DFT results

aqueous half-reaction [TiF2(OH)2(H2O)2] + e⁻ ⇌ [TiF2(OH)2(H2O)2]⁻ / r²SCAN-D4/SMD//B3LYP-D4 with 12 explicit outer waters (remark: the method's mean absolute error on like measurements is 0.30 V) / standard electrode potential vs SHE: -1.05 V
PtI2 on Pt(111) / r²SCAN+rVV10//rev-vdW-DF2 (remark: the same calculation in rev-vdW-DF2 missed its lab check) / adsorption energy, with more negative values meaning stronger binding: -4.96 eV / energy of formation from Pt(s), HI(g) and H2(g): -3.08 eV
amorphous In-Ga-Zn oxide (In:Ga:Zn = 1:1:4), In atom (bonded to 5 O; 3.76 Å from the defect) at an O vacancy with one H 3.4 Å away (charge -1; as H on metal; the missing O was bonded to 1 Ga and 2 Zn; the metals nearest to the vacant site are Zn at 1.6 Å, Zn at 1.7 Å, Zn at 2.1 Å, Zn at 2.2 Å and Zn at 3.3 Å) / LAK on r²SCAN geometries (remark: such values missed their lab check, which had only other elements; a learned potential made the glass; it may ionize in a larger cell; metals trap two of the electrons, and in HSE06 such forms are almost never as stable as charge +1; includes a lasting rearrangement of the glass; the sign means little, as η is near 1) / ¹¹⁵In quadrupolar coupling constant C_Q: -115 MHz
theta-aluminum oxide, La_{i}, ground-state configuration along the migration path / HSE06 (remark: a rival form or path lies close; not checked against measurements) / relaxation volume (charge state +3, electron reservoir at the VBM): 26.3 Å^3 / relaxation volume for q = +3, E_F at the CBM: 48.2 Å^3